DFT results

| Crystal | Symmetry | System | Functional | Remark | Substitution energy [eV] |
|---|---|---|---|---|---|
| Pt₂ZrS₂Te₄ | P3m1, #156 | P on the S site (site 2 of 2), 1 out of 8 | PET-OMat-S (machine-learned potential) | doubtful: it includes the strain energy of another functional's geometry | 0.09 |
| ScRu2RhGa4 | R-3m | Ge substituting for Ga (next to 6 Ga, 3 Rh, 4 Ru and 1 Sc), 1 in 16 | HSE06 | doubtful: it includes the strain energy of another functional's geometry | 0.43 |
| Zn₂Cd₂S₃Te | P3m1, #156 | Se on the Te site (next to 1 Cd and 3 Zn), 1 out of 6 | HSE06 | doubtful: it includes the strain energy of another functional's geometry | -0.67 |
| Sc₄Ir₃Ni intermetallic | I4/mmm, #139 | Co on the Ir site (site 1 of 2), 1 out of 12 | PET-OMat-S (machine-learned potential) | - | 1.41 |
| calcium manganese ruthenium silicide CaMnRuSi₂ | I-4m2, #119 | Ge on the Si site, 1 out of 10 | PET-OMat-S (machine-learned potential) | - | 0.34 |
| SrSi₇P₁₀ | P1, #1 | Se on the P site (site 3 of 10), 1 out of 20 | HSE06 | doubtful: it includes the strain energy of another functional's geometry | 0.83 |
| ruthenium platinum nickel silicide RuPtNi₂Si₈ | P-1, #2 | Li on the Ni site, 1 out of 6 | r2SCAN | - | 2.55 |
| Co2AlSi2 | P-3m1 | V substituting for Al, 1 in 6 | r2SCAN+SOC | doubtful: it includes the strain energy of another functional's geometry | 0.60 |
| SnSi3 | P3m1 | Ge substituting for Si (site 3 of 9), 1 in 27 | r2SCAN | - | -0.08 |
| palladium nickel germanide Pd₃Ni₄Ge₄ | Imm2, #44 | Si on the Ge site (9-fold site), 1 out of 12 | rev-vdW-DF2 | doubtful: it includes the strain energy of another functional's geometry | -0.61 |
| Zn₂GeSiAs₄ | I-42m, #121 | Ga on the Si site, 1 out of 4 | PET-OMAD-S (machine-learned potential) | - | -0.22 |
| NbIr7 | Fm-3m | Ni substituting for Ir (next to 12 Ir), 1 in 28 | PBEsol | - | 0.20 |
| IrIn₃ intermetallic | P4₂/mnm, #136 | Ge on the In site (8-fold site), 1 out of 24 | BEEF-vdW | doubtful: it includes the strain energy of another functional's geometry | 0.69 |
| Mo₂Nb₂S₃Se₅ | Cm, #8 | As on the Se site (site 1 of 5), 1 out of 15 | TM | doubtful: it includes the strain energy of another functional's geometry | 1.49 |
| Y3Sc5N8 | Cm | S substituting for N (site 4 of 8), 1 in 16 | r2SCAN+SOC | doubtful: it includes the strain energy of another functional's geometry | 0.66 |
| Pd2Ge | P31m | Mn substituting for Ge (site 1 of 2), 1 in 9 | OFR2 | doubtful: it includes the strain energy of another functional's geometry | 1.67 |
| α-cristobalite GeO2 | P41212 | Sb substituting for Ge, 1 in 8 | r2SCAN+rVV10 | doubtful: it includes the strain energy of another functional's geometry | 2.59 |
| Sn₂Hf₂S₅Se₃ | P3m1, #156 | Al on the Sn site (next to 3 S and 3 Se), 1 out of 6 | r2SCAN | doubtful: it includes the strain energy of another functional's geometry | -0.63 |
| V₂Ta₃CN₄ | P-6m2, #187 | Zr on the Ta site (site 1 of 2), 1 out of 12 | r2SCAN | - | 0.35 |
| A15 PtTi₃ | - | Lu on the Pt site, 1 out of 8 | SevenNet-0 (machine-learned potential) | - | 4.11 |
| Ba2Zn2AsSbF2 | P4mm | Au substituting for Zn, 1 in 8 | BEEF-vdW | doubtful: it includes the strain energy of another functional's geometry | 0.45 |
| Sn₆Sb₂TeSe₃ | P-1, #2 | Cl on the Se site (site 2 of 2), 1 out of 9 | r2SCAN | doubtful: the cells may differ in a second way, such as a distortion that only some of them made, so their differences needn't come from the stated change | -0.86 |
| magnesium zinc sulfide Mg₂Zn₅S₇ | R3m, #160 | Cd on the Zn site (site 5 of 5), 1 out of 15 | HSE06 | doubtful: it includes the strain energy of another functional's geometry | 0.46 |
| Mo₄Se₅Te₃ | P1, #1 | P on the Te site (site 1 of 3), 1 out of 6 | HSE06+D3(BJ) | doubtful: it includes the strain energy of another functional's geometry | 0.70 |